First-principles data

| Formula | Symmetry | Theory | Result |
|---|---|---|---|
| EuGdAlO4 | I4mm | HSE | calculated smallest direct gap 1.23 eV |
| MgZnTeSe | P3m1 | r²SCAN | modulus of rigidity (G) 20 GPa; Young's modulus 52 GPa |